Calculated properties

(010) La8Ag2Al surface (C2/m, No. 12), 7.7 Å slab by HSE06 (remark: doubtful: the cells may differ in a second way, such as a distortion that only some of them made, so their differences needn't come from the stated change) => near-Fermi-level density of states (DOS, window half-width ≈ 0.2 eV) 1.003 states/eV per atom
(11-20) LaNiGe surface (P63/mmc, No. 194), 6.2 Å slab by HSE06 => near-Fermi-level density of states (DOS, window half-width ≈ 0.2 eV) 0.768 states/eV per atom
HfRuPdGa (I-4m2, No. 119) by PBEsol => near-Fermi-level density of states (DOS, window half-width ≈ 0.2 eV) 0.273 states/eV per atom, mean magnitude of the group velocity on the Fermi surface 6.827 10⁵ m/s, G_H 73.07 GPa, Young's modulus (Voigt–Reuss–Hill average) 195.1 GPa, elastic stiffness c11 254.2 GPa, elastic stiffness c12 169.6 GPa
In2Te3 (R-3c, No. 167) by TASK => near-Fermi-level density of states (DOS, window half-width ≈ 0.2 eV) 0.111 states/eV per atom
(101) Sc2BiO2 surface (I4/mmm, No. 139), 7.0 Å slab by WC (remark: doubtful) => near-Fermi-level density of states (DOS, window half-width ≈ 0.2 eV) 0.200 states/eV per atom
(110) Nb2Ni2GeSi surface (Pmc21, No. 26), 9.8 Å slab by PBEsol => near-Fermi-level density of states (DOS, window half-width ≈ 0.2 eV) 0.772 states/eV per atom
(101) VW surface (P4/nmm, No. 129), 8.2 Å slab by MS-B86bl => near-Fermi-level density of states (DOS, window half-width ≈ 0.2 eV) 0.809 states/eV per atom
(10-10) LiSnS2 surface (R-3m, No. 166), 6.5 Å slab by WC => near-Fermi-level density of states (DOS, window half-width ≈ 0.2 eV) 0.207 states/eV per atom
BaCuGa2 (Cmcm), (001) surface, 10.6 Å film by HSE12s (remark: doubtful) => near-Fermi-level density of states (DOS, window half-width ≈ 0.2 eV) 0.452 states/eV per atom
(010) AgCuNiSn surface (P21/m, No. 11), 8.6 Å slab by r2SCAN => near-Fermi-level density of states (DOS, window half-width ≈ 0.2 eV) 0.445 states/eV per atom
(100) PtCu3 surface (I4/mmm, No. 139), 7.4 Å slab by WC => near-Fermi-level density of states (DOS, window half-width ≈ 0.2 eV) 0.374 states/eV per atom
WTi2VC4 (R3m) by PBEsol => near-Fermi-level density of states (DOS, window half-width ≈ 0.2 eV) 0.416 states/eV per atom, G_H 210.9 GPa, Young's modulus (Voigt–Reuss–Hill average) 515.8 GPa, elastic stiffness c11 588.0 GPa, elastic stiffness c12 152.5 GPa, elastic stiffness c13 191.7 GPa